compound; system; theory; remark; N 1s core-level shift relative to N bonded to 2 C and Si in gas-phase SiH(NMe2)3 [eV]
(101) surface of α-cristobalite SiO₂ with a single-silanol density of 4.9 nm⁻²; "N atom (in C4H13N2O3Si; bonded to 2 C and Si; accepting an H bond from O) of the adsorbed product of the step O-SiH(NMe2)2* + O3 → O-Si(NMe2)2(OOOH)* (earlier: SiH(NMe2)3 binds at O-H and loses NMe2 as HNMe2), coverage 0.61 per nm²"; PBEsol ΔSCF on r2SCAN+rVV10 geometries; "not checked against measurements; the product may have lower forms"; 0.84